Simulation summary

ZnBeTe2 (I-42d), (110) surface, slab: large
functional: the study of adsorption in HSE06+D4 (starting from r²SCAN+rVV10's structures)
ΔE_ads(N₂) at the HSE06-D4 level: -0.35 eV
ΔE_ads(H₂O) at the HSE06-D4 level: -1.17 eV
E_ads(N₂) − E_ads(H₂O) (HSE06+D4): 0.82 eV